DFT results

formula & symmetry & system & method & remark & migration barrier (in all three dimensions) [eV] \\
\hline
Zr & P63/mmc & Pd migration by the interstitial mechanism & optB86b-vdW on r²SCAN geometries & not checked against measurements; activation energies built on it missed their lab check & 0.16 \\